Task: estimate the r²SCAN result for ScSi in contact with Si (111), with segregated Pt.
Answer: areal energy density of the interface 0.35 J/m²

Q: What does r²SCAN give for PdSi in contact with Si (111), with segregated Se?
A: The areal energy density of the interface is 0.61 J/m².

Q: What does r²SCAN give for ZrZn in contact with CdSe (10-10)?
A: The areal energy density of the interface is -0.31 J/m².

Q: What does r²SCAN give for NiSi on Si(001), with segregated Pt?
A: The areal energy density of the interface is 0.97 J/m².

Q: What does r²SCAN give for Sc2Sb on GaAs(110)?
A: The areal energy density of the interface is -0.67 J/m².

Q: What does r²SCAN give for NiAs on SiGe(001)?
A: The areal energy density of the interface is 0.83 J/m².

Q: What does r²SCAN give for TaPd<sub>3</sub> in contact with GaAs (110)?
A: The areal energy density of the interface is 0.66 J/m².

Q: What does r²SCAN give for Sc<sub>3</sub>CoC<sub>4</sub> in contact with AlN (000-1)?
A: The areal energy density of the interface is 1.87 J/m².

Q: What does r²SCAN give for Ni<sub>3</sub>Sb in contact with ZnTe (001)?
A: The areal energy density of the interface is 0.36 J/m².

Q: What does r²SCAN give for C<sub>49</sub>-TiSi<sub>2</sub> in contact with c-BN (001)?
A: The areal energy density of the interface is 2.93 J/m².

Task: estimate the r²SCAN result for Hf on InAs(001).
Answer: areal energy density of the interface -0.60 J/m²

Task: estimate the r²SCAN result for Cu<sub>2</sub>As in contact with Ga<sub>2</sub>AsP (001).
Answer: areal energy density of the interface 0.45 J/m²

Task: estimate the r²SCAN result for Ni<sub>2</sub>Ga<sub>3</sub> in contact with Ge (110).
Answer: areal energy density of the interface 1.13 J/m²

Q: What does r²SCAN give for LaC2 on Si(111)?
A: The areal energy density of the interface is 0.07 J/m².

Task: estimate the r²SCAN result for Zr<sub>3</sub>Au in contact with AlN (0001).
Answer: areal energy density of the interface 1.59 J/m²

Task: estimate the r²SCAN result for Ti on ZnSe(110).
Answer: areal energy density of the interface -0.32 J/m²

Q: What does r²SCAN give for YIr in contact with GaAs (001)?
A: The areal energy density of the interface is -0.27 J/m².

Q: What does r²SCAN give for Mo5Si3 on Si(111), with segregated Bi?
A: The areal energy density of the interface is 1.46 J/m².

Task: estimate the r²SCAN result for Pt2Si on N-terminated diamond(001).
Answer: areal energy density of the interface 3.91 J/m²

Q: What does r²SCAN give for Y<sub>2</sub>Au in contact with α-Ga<sub>2</sub>O<sub>3</sub> (0001)?
A: The areal energy density of the interface is -6.24 J/m².

Q: What does r²SCAN give for WB<sub>2</sub> in contact with AlGaN<sub>2</sub> (000-1)?
A: The areal energy density of the interface is 1.23 J/m².

Q: What does r²SCAN give for FeB4 on β-Ga2O3(-201)?
A: The areal energy density of the interface is 0.26 J/m².

Q: What does r²SCAN give for V in contact with AlGaAs<sub>2</sub> (110)?
A: The areal energy density of the interface is 0.62 J/m².

Q: What does r²SCAN give for RhSn<sub>2</sub> in contact with Si (110)?
A: The areal energy density of the interface is 0.59 J/m².

Task: estimate the r²SCAN result for Lu5Si3 on Si(001), with segregated Ca.
Answer: areal energy density of the interface 0.74 J/m²

Q: What does r²SCAN give for WSi<sub>2</sub> in contact with AlGaN<sub>2</sub> (10-10)?
A: The areal energy density of the interface is 2.26 J/m².

Q: What does r²SCAN give for ScSi on BeTe(110)?
A: The areal energy density of the interface is 0.41 J/m².

Task: estimate the r²SCAN result for Bi on F-terminated diamond(110).
Answer: areal energy density of the interface -4.29 J/m²

Task: estimate the r²SCAN result for MoNi3 on 6H-SiC(0001).
Answer: areal energy density of the interface 1.55 J/m²

Q: What does r²SCAN give for PdCu<sub>3</sub> in contact with diamond (111)?
A: The areal energy density of the interface is 3.81 J/m².

Q: What does r²SCAN give for Be on Ge(001)?
A: The areal energy density of the interface is 1.57 J/m².

Q: What does r²SCAN give for Nb6C5 on AlGaN2(10-10)?
A: The areal energy density of the interface is 1.45 J/m².